- RbNaZnO2 (C2/c): DFT-r2SCAN computed smallest direct gap 2.437 eV